Computed values

[DFT-HSE06] AlHfSe [P4/nmm]: ΔH_f = -0.87 eV per atom
[MACE-MPA-0 (machine-learned potential)] TiGeSi [Imm2] (remark: doubtful: it relaxed to a cell whose proportions differ from the given one's by over 8%): ΔH_f = -0.32 eV per atom
[DFT-r2SCAN] SnSi4 [C2/m]: ΔH_f = 0.09 eV per atom
[RPA@r²SCAN] SnAlSrH [P3m1]: ΔH_f = -0.54 eV per atom
[DFT-PBEsol] Au2LaSi2 [I4/mmm]: ΔH_f = -0.72 eV per atom
[DFT-HSE06] CoRhP [F-43m]: ΔH_f = -0.58 eV per atom
[DFT-HSE06] LuSbSe [I4/mmm]: ΔH_f = -1.35 eV per atom
[DFT-r2SCAN] GaIn3TeS3 [Pm]: ΔH_f = -0.59 eV per atom
[MACE-MPA-0 (machine-learned potential)] Sn2CdZnO6 [R3]: ΔH_f = -1.61 eV per atom
[DFT-r2SCAN] MgBaO2 [P4/nmm]: ΔH_f = -2.83 eV per atom
[DFT-HSE06] AlPt4Ba [F-43m]: ΔH_f = -0.56 eV per atom
[DFT-PBEsol] Al2GaZnIr2Ti3 [Amm2]: ΔH_f = -0.63 eV per atom
[BEEF-vdW] PdSnTe3S [Cm]: ΔH_f = -0.11 eV per atom
[DFT-PBEsol] LiAgAl2Te2Se2 [C2]: ΔH_f = -0.62 eV per atom
[DFT-PBEsol] LaPbO2Br [I4mm]: ΔH_f = -2.35 eV per atom
[DFT-HSE06] Ga2Al2NbZr [Imm2]: ΔH_f = -0.46 eV per atom